First-principles data

r²SCAN run on Pt₂La₂O₇ (space group Fd-3m), (111) facet (remark: may be polar) finished: surface energy = 1.3 J/m2
r²SCAN run on BaTi2O5 (space group Pnma), (111) surface finished: surface energy = 0.8 J/m2
r²SCAN run on TmTaB4 (space group P6/mmm), (11-24) surface finished: surface energy = 2.8 J/m2
r²SCAN run on GaTaRh₂ (space group Fm-3m), (110) facet finished: surface energy = 1.6 J/m2
r²SCAN run on ScTe5 (space group P-1), (001) surface finished: surface energy = 0.1 J/m2
r²SCAN run on β-K2SO4-type dibarium silicate, (001) facet finished: surface energy = 0.7 J/m2
r²SCAN run on LiLa2NbO6 (space group P21/c), (100) surface finished: surface energy = 0.9 J/m2
r²SCAN+rVV10 run on tin(IV) sulfide (space group Fd-3m), (111) facet finished: surface energy = 0.5 J/m2
r²SCAN run on beta-Mn-type Co₂Mo₃N, (210) facet finished: surface energy = 2.9 J/m2
r²SCAN run on GaCo₂Fe₈ (space group C2/m), (601) facet finished: surface energy = 2.4 J/m2
r²SCAN run on In₃Lu₅ (space group P6₃/mcm), (0001) facet finished: surface energy = 1.1 J/m2
r²SCAN run on SnBe₂GeP₄ (space group I-4), (213) facet finished: surface energy = 1.1 J/m2
r²SCAN run on brownmillerite GaScSr₂O₅, (011) facet (remark: may be polar) finished: surface energy = 1.3 J/m2
r²SCAN run on AuAgK₂ (space group Amm2), (110) facet finished: surface energy = 0.2 J/m2
r²SCAN run on Pd₁₂ZrLa₃ (space group Im-3m), (111) facet finished: surface energy = 1.4 J/m2
r²SCAN+rVV10 run on AuPS₄ (space group P-1), (01-1) facet finished: surface energy = 0.1 J/m2
r²SCAN+rVV10 run on Bi₄Hg₃Sb₂ (space group P-1), (011) facet finished: surface energy = 0.4 J/m2
r²SCAN run on CaLa2Cu6 (space group P6/mmm), (11-21) surface finished: surface energy = 0.9 J/m2
r²SCAN run on CuScGe (space group P-62m), (21-31) facet finished: surface energy = 1.6 J/m2
r²SCAN run on CoNb₃ (space group Pm-3n), (310) facet finished: surface energy = 2.6 J/m2
r²SCAN+rVV10 run on R-12 (space group Fdd2), (111) facet finished: surface energy = 0.1 J/m2
r²SCAN+rVV10 run on β-dibarium titanate, (010) facet finished: surface energy = 0.8 J/m2
r²SCAN run on Zn₇MgO₈ (space group Cm), (023) facet finished: surface energy = 1.2 J/m2
r²SCAN+rVV10 run on tetrafluorodiborane (space group P2₁/c), (11-1) facet finished: surface energy = 0.1 J/m2
r²SCAN+rVV10 run on GdLa₃O (space group Pm-3m), (100) facet finished: surface energy = 1.0 J/m2
r²SCAN run on PbZrHf₂ (space group Cmcm), (001) facet finished: surface energy = 1.5 J/m2
r²SCAN run on zinc difluoride (space group Pbcn), (010) facet finished: surface energy = 0.6 J/m2
r²SCAN run on Al₈Ni₄Mg (space group I4/mmm), (101) facet, spin polarization neglected finished: surface energy = 1.6 J/m2
r²SCAN run on GdLaO₂ (space group R-3m), (10-11) facet finished: surface energy = 1.1 J/m2
r²SCAN+rVV10 run on K₂GeSe₃ (space group P-1), (110) facet finished: surface energy = 0.2 J/m2
r²SCAN+rVV10 run on double perovskite tricalcium tungstate, (011) facet (remark: perhaps lowered by a distortion) finished: surface energy = 1.3 J/m2
r²SCAN+rVV10 run on ZnSiBi₂ (space group I-42d), (211) facet finished: surface energy = 0.6 J/m2